DFT results

Task: estimate the optB86b-vdW result for LaY2O3(OH)Se (R-3m, no. 166).
Answer: mean atomic volume 15.6 Å3/atom

Task: estimate the r²SCAN result for Fe21Ge4BAs3 (P-3m1).
Answer: mean atomic volume 12.4 Å3/atom